Simulation summary

| Compound | Symmetry | System | Method | Remark | Result |
|---|---|---|---|---|---|
| thermal ALD of Co on Co(0001) from Co(acac)2, then O3 | - | doses: 10 Pa for 2 s then 100 Pa for 10 s, with 5 s purges, acac: acetylacetonate | a mean-field microkinetic model on optB88-vdW//rev-vdW-DF2 (worse than guessing on published processes) | this model missed its lab check; the growth of metal is probably false, as such processes give oxides; the model has no sink for the precursor's carbon, so any that stays limits growth; saturation is unsure, as dense layers rebuild the surface | lowest temperature of the ALD window (scanned from 50 to 400 °C) 275 °C |
| Mn_4 cluster adsorbed on Rh(111) | - | unreacted with the surface | r2SCAN+rVV10 | this method missed its lab check; the slab's magnetism may be an artefact | energy of the heaped or upright form less the flat-lying form 2.01 eV |
| O_i near the interfaces of the HfO2/SiO2/Si(110) stack | - | 0.7 Å into the amorphous SiO2 from interface 1, the upper (110) face of Si against SiO2, bonded to 2 Si at charge 0, bonded to 2 Si at charge -2 | HISS | one site in one model; one charge is only metastable; its rebonding leaves an atom further out short of a bond; the defect moves or rebonds away from this site; its depth differs with its charge; the same calculation in HSE06 missed its lab check | transition level above valence band of Si (0/-1) 4.65 eV; transition level above valence band of Si (0/-2) 3.01 eV |
| gaseous GaF(OH) | - | name: fluoro(hydroxo)gallium | binary-encounter-Bethe (BEB) theory on G0W0 levels//ωB97X-D3(BJ) | not checked against measurements | total electron-impact ionization cross section at 70 eV 6.08 Å²; total electron-impact ionization cross section at 100 eV 6.31 Å²; total electron-impact ionization cross section at 200 eV 5.65 Å²; total electron-impact ionization cross section at 500 eV 3.78 Å²; total electron-impact ionization cross section at 1000 eV 2.46 Å² |
| amorphous InGaZnO4 with 6.9 OH per nm² | - | O atom (in a molecule with no bond to the surface; bonded to C; one of 2 alike) of intact adsorbed CoCp(CO)2, coverage 0.86 per nm² | r2SCAN+rVV10 | one small patch, and a learned potential made the glass; the surface is metastable, as it has a lower form | bond length O-C 1.15 Å; height above the adsorbate-free surface's top heavy atom 0.3 Å |
| Ru | P63/mmc | in shear on (10-11) along [-12-10], other stresses relaxed | DFT (PBEsol) | not checked against measurements; in r2SCAN an instability sets in before the peak | engineering shear strain at the peak stress 18.8 % |
| amorphous Ga-Zn-O with Ga:Zn = 5:1 | - | Ga atom (bonded to 5 O; 3.21 Å from the defect) at an O vacancy (charge 0; the missing O was bonded to 2 Ga and 1 Zn; nearest metals Zn at 1.6 Å, Ga at 1.7 Å, Ga at 1.7 Å, Ga at 3.2 Å and Ga at 3.7 Å) | HSE06 on r2SCAN geometries | such values missed their lab check; a learned potential made the glass | quadrupole coupling C_Q of ⁷¹Ga 9.1 MHz |
| amorphous In-Zn oxide (In:Zn = 1:5) | - | O atom (of those within 4 Å) whose 1s level changes most at an O vacancy (charge +2) | HSE06 on r2SCAN geometries | such values missed their lab check; a learned potential made the glass; some sites aren't minima in HSE06; some sites include a lasting rearrangement of the glass | size of the quadrupole coupling C_Q of ¹⁷O (mean over 25 sites) 2.63 MHz; size of the quadrupole coupling C_Q of ¹⁷O (lowest of 25 sites) 1.40 MHz; size of the quadrupole coupling C_Q of ¹⁷O (highest of 25 sites) 6.19 MHz; scatter (1σ) of the size of the quadrupole coupling C_Q of ¹⁷O (over 25 sites) 1.14 MHz; size of the quadrupole coupling C_Q of ¹⁷O (mean over the 3 sites where it's bonded to 2 In and 2 Zn) 3.15 MHz; size of the quadrupole coupling C_Q of ¹⁷O (mean over the 11 sites where it's bonded to 1 In and 3 Zn) 2.67 MHz |
| Si(100)-(2×1), with one F on each dimer atom | - | C atom (in C8H24N4Ta; bonded to 3 H and N; one of 8 alike) of reacted Ta(NMe2)5 (split into C8H24FN4Ta (with F from the slab, with no bond to the surface) and C2H6N (on Si)), coverage 0.85 per nm² | r2SCAN on r2SCAN+rVV10 geometries | other products may be lower | Bader charge of C (ground state) 0.36 e; Bader charge of C (with the core hole, counting its charge) -0.74 e; adsorbate's gain of Bader electrons with the core hole (which overstates the charge transfer) 0.11; range of the initial-state C 1s shifts over the like atoms (highest less lowest) 0.56 eV |
| HfZrO4 | Pc | La_Zr-H_i associate, polar orthorhombic phase, Hf and Zr in alternate (001) planes, charge -1, spin 1/2, about C1 symmetry, nucleus: O with 2 Hf at 2.13 to 2.19 Å and 2 Zr at 2.14 to 2.18 Å, 2.18 Å from the atom with the most spin | hybrid DFT (HSE06) | this charge is never the stable one | principal ¹⁷O hyperfine value (smallest in size) 3.60 MHz; principal ¹⁷O hyperfine value (middle in size) 4.67 MHz; principal ¹⁷O hyperfine value (largest in size) -15.2 MHz; core-polarization part of the isotropic ¹⁷O hyperfine coupling 3.69 MHz |
| thermal ALD of Mo on Mo(111) using MoF6 and Si2H6 | - | doses: 10 Pa for 2 s then 100 Pa for 10 s, with 5 s purges | a mean-field microkinetic model on optB88-vdW//rev-vdW-DF2 (worse than guessing on published processes) | this model missed its lab check; some by-products' volatility is assumed; saturation is unsure, as dense layers rebuild the surface | lowest temperature of the ALD window (scanned from 50 to 400 °C) 300 °C; highest temperature of the ALD window (scanned from 50 to 400 °C) 400 °C |
| the reaction SiBr3I* → SiBr3* + I* on Si-terminated Mo5Si3(110) | - | - | harmonic transition-state theory on r2SCAN+rVV10//rev-vdW-DF2 | the same calculation in rev-vdW-DF2 missed its lab check on barriers; DFT didn't follow the whole path | log10 of the forward rate constant in s⁻¹ (200 °C) 10.6; log10 of the forward rate constant in s⁻¹ (300 °C) 11.0; log10 of the forward rate constant in s⁻¹ (400 °C) 11.2; log10 of the backward rate constant in s⁻¹ (300 °C, per site at unit coverages) -4.6; log10 of the reaction probability per collision from the gas (300 °C) -0.2 |